PBEsol predicts that the band of the Hf-O stretch of OH bonded to Hf (one mode per cell) at the reacting site after the step O-Hf(NEtMe)(OH)2* + H2O → O-Hf(OH)3* + HNEtMe (earlier: Hf(NEtMe)4 binds at O-H and loses NEtMe as HNEtMe, then H2O replaces the grafted group's NEtMe with OH, releasing HNEtMe (twice)) on α-cristobalite SiO2(101) with a single-silanol density of 4.9 nm⁻² (cell area 1.6 nm²) (remark: not checked against measurements; the product may have lower forms) has an out-of-plane IR intensity per cell of 68 km/mol.
r2SCAN+rVV10 gives the band of the bend of OH bonded to two Al and Hf (the higher in wavenumber of 2 such; one mode per cell) at the reacting site after the step O-H* + O-Hf(OH)3* → (O)2Hf(OH)2* + H2O (earlier: HfCl4 binds at O-H and loses Cl as HCl, then H2O replaces the grafted group's Cl with OH, releasing HCl (three times)) on hydroxylated alpha-Al2O3 (0001) carrying 15.3 × 10¹⁴ bridging OH/cm² (cell area 1.4 nm²) (remark: not checked against measurements; the product may have lower forms) an out-of-plane IR intensity per cell of 34 km/mol.
r2SCAN+rVV10 predicts that the band of the rock of CH3 bonded to C (the 2nd highest in wavenumber of 5 such; 4 modes per cell) at the reacting site after the step Si-H* + Mo(NtBu)2(NMe2)2 → Si-Mo(NtBu)2(NMe2)* + HNMe2 on Si(100)-(2×1):H with one H bonded to each Si of every dimer (cell area 1.2 nm²) (remark: not checked against measurements; the product may have lower forms) has an out-of-plane IR intensity per cell of 0.1 km/mol.
r2SCAN+rVV10 gives the band of the rock of BH2 bonded to Si (one mode per cell) at the reacting site after the step BH3(g) → BH2* + H* (at the two atoms of one dimer (bare Si and bare Si)) on clean Si0.25Ge0.75(001)-(2×1) surface (cell area 2.5 nm²) (remark: not checked against measurements; the product may have lower forms) an out-of-plane IR intensity per cell of 0.0 km/mol.
rev-vdW-DF2 predicts that the band of the S-C stretch of CH2 bonded to C and S (one mode per cell) at the reacting site after the step EtSH → SEt* + H* (EtSH dissociates at a bond to H) on W(110) (clean) (cell area 1.1 nm²) (remark: not checked against measurements; the product may have lower forms) has an out-of-plane IR intensity per cell of 0.3 km/mol.
r2SCAN+rVV10 predicts that the band of the skeletal bend at CH bonded to two C and Hf (the lower in wavenumber of 2 such; 2 modes per cell) at the reacting site after the step N-H* + HfCp(NMe2)3 → N-Hf(C5H5)(NMe2)2* + HNMe2 on β-Si3N4(0001) with 6.0 NH2/nm² and 6.0 NH/nm² (cell area 1.5 nm²) (remark: not checked against measurements; the product may have lower forms) has an out-of-plane IR intensity per cell of 2.7 km/mol.
rev-vdW-DF2 gives the band of the symmetric Ti-O stretch of O bonded to three Ti (the lower in wavenumber of 2 such; 7 modes per cell) on O-capped TiN(111), 1 ML O at next-layer N sites, H on one O in three (cell area 0.9 nm²) (remark: not checked against measurements; an idealized termination) an out-of-plane IR intensity per cell of 0.0 km/mol.
r2SCAN+rVV10 gives the band of the Hf-O stretch of O bonded to three Hf (mixed with the antisymmetric Hf-O stretch of OH bonded to two Hf; antisymmetric Hf-O stretch of O bonded to three Hf; the higher in wavenumber of 2 such; one mode per cell) at the reacting site after the step O-H* + O-HfCl3* → (O)2HfCl2* + HCl (earlier: HfCl4 binds at O-H and loses Cl as HCl; one surface proton had also moved) on hydroxyl-covered monoclinic HfO2(001) with 7.6 bridged OH groups per nm² (cell area 1.1 nm²) (remark: not checked against measurements; the product may have lower forms; less sure, as it couples to atoms that were held) an out-of-plane IR intensity per cell of 6.1 km/mol.
rev-vdW-DF2 gives the band of the bend of NH bonded to C and two Cu (the highest in wavenumber of 4 such; one mode per cell) at the reacting site after the step aniline → NHPh* + H* (aniline dissociates at a bond to H) on Cu(111) (clean) (cell area 0.9 nm²) (remark: not checked against measurements; the product may have lower forms) an out-of-plane IR intensity per cell of 7.9 km/mol.
PBEsol predicts that the band of the bend of OH bonded to Ga (the lower in wavenumber of 2 such; one mode per cell) at the reacting site before the step O-HfCl3* + H2O → O-HfCl2(OH)* + HCl (earlier: HfCl4 binds at O-H and loses Cl as HCl) on InGaZnO4 (amorphous, surface OH: 6.9 nm⁻²) (cell area 1.2 nm²) (remark: not checked against measurements; one small patch, and a learned potential made the glass; other bonds also changed, which the equation doesn't show; rough, from few k-points) has an in-plane infrared intensity I_x + I_y per cell of 76 km/mol.
r2SCAN+rVV10 gives the band of the umbrella of CH3 bonded to three Ru (one mode per cell) at the reacting site after the step AlMe3 → AlMe2* + Me* on Ru(0001) with hcp-site O at one-quarter-monolayer coverage in a (2×2) arrangement (cell area 1.0 nm²) (remark: not checked against measurements; the product may have lower forms) an out-of-plane IR intensity per cell of 6.7 km/mol.
r2SCAN+rVV10 predicts that the band of the rock of CH3 bonded to C (the 3rd highest in wavenumber of 3 such; 4 modes per cell) at the reacting site after the step ZnEt2 → ZnEt* + Et* on Ir(111) (clean) (cell area 1.0 nm²) (remark: not checked against measurements; noisy force constants; the product may have lower forms) has an out-of-plane IR intensity per cell of 1.4 km/mol.
PBEsol gives the band of the rock of CH3 bonded to C (mixed with the twist of CH2 bonded to C and two Rh; the 3rd highest in wavenumber of 3 such; one mode per cell) at the reacting site before the step Et* + H* → C2H6 (earlier: C2H6 dissociates at a bond to H) on bare Rh(111) (1.0 nm² cell) (remark: not checked against measurements) an out-of-plane IR intensity per cell of 0.0 km/mol.
rev-vdW-DF2 gives the band of the up-and-down vibration of H bonded to three Mo (mixed with the in-plane vibration of H bonded to three Mo; one mode per cell) at the reacting site after the step NH3 → NH2* + H* (NH3 dissociates at a bond to H) on Mo(110) covered by half a monolayer of O in 3-fold hollow sites with (2×1) periodicity (cell area 1.1 nm²) (remark: not checked against measurements; the product may have lower forms) an out-of-plane IR intensity per cell of 0.9 km/mol.